ZnAlPO [P2] (spin-paired calculation) was studied in r2SCAN+rVV10, where its E_f equals -1.46 eV per atom.
Within r2SCAN, the barium manganese iron fluoride BaMn3FeF11 [R3c] is found to have an E_f of -3.07 eV per atom.
Within r2SCAN, TiMnAs [P-62m] is found to have an E_f of -0.73 eV per atom.
SrCuTiS3 [Cmcm] was studied in r2SCAN, where its E_f equals -1.56 eV per atom.
Zn3O2S [Cmc21] was studied in r2SCAN+rVV10, where its E_f equals -1.39 eV per atom.
Within r2SCAN, BaSrZrO4 [P-1] is found to have an E_f of -3.39 eV per atom.
Within r2SCAN+rVV10, the nickel gallium antimonide Ni3Ga2Sb4 [P21/m] is found to have an E_f of -0.23 eV per atom.
the ruthenium palladium phosphide RuPd3P5 [Cmc21] was studied in r2SCAN+rVV10, where its E_f equals -0.39 eV per atom.